When monoclinic ordered BiAsSe$_{2}$Te$_{0.75}$S$_{0.25}$ in #6 is calculated with MS0 (remark: doubtful: it includes the strain energy of another functional's geometry), the ΔH$_{mix}$ relative to BiAsSe$_{2}$Te (R$\bar{3}$m) and BiAsSe$_{2}$S (R$\bar{3}$m) is 4.246 meV per atom.